DFT results

Formula & Space group & Method & Result \\
\hline
LiSi$_2$N$_3$ & Cmc2$_1$, No. 36 & r2SCAN shifted to the HSE06 gap & refractive index at 589 nm for light polarized along a 2.00; refractive index at 589 nm for light polarized along b 1.97; n (E ∥ c, λ = 589 nm) 2.00 \\
PdNiBa$_2$N & P4/mmm, No. 123 & DFT-r2SCAN & free-carrier plasma energy without interband screening 3.05 eV; minimum unscreened ħω_p over polarizations 1.79 eV; position of the lowest plasmon resonance 7.26 eV; α$_s$ (opaque sample) 55 %; VLT (10 nm film) 34 %; hyperbolic window width 0.00 eV \\
HgCsAsO$_4$ & P$\bar{1}$, No. 2 & r2SCAN shifted to the HSE06 gap & long-wavelength index of refraction 1.76; ε$_∞$ 3.10; refractive index n (λ = 589 nm) 1.79; birefringence Δn at long wavelengths 0.119; optical anisotropy Δn (589 nm) 0.130; V$_d$ 32 \\
In$_3$HgNa$_2$ & Pmm2, No. 25 & DFT-r2SCAN & cell volume per atom 25 Å³/atom \\
ordered PtSn$_{0.5}$Ge$_{0.5}$ & Pmmn, No. 59 & DFT-r2SCAN & single-crystal elastic constant C44 59.4 GPa; single-crystal elastic constant C55 23.0 GPa; single-crystal elastic constant C66 57.6 GPa \\
ScZrCoRu & F-43m & DFT-r2SCAN & λ at the reflectance dip 450 nm; reflectance at the dip minimum 49 % \\
VO2F & P1 & DFT-r2SCAN & heat of formation -2.6 eV atom⁻¹ \\
La2Pd3PtZn4 & P-4m2 & DFT-r2SCAN & maximum ρλ over the transport axes 21.3 ×10⁻¹⁶ Ω m² \\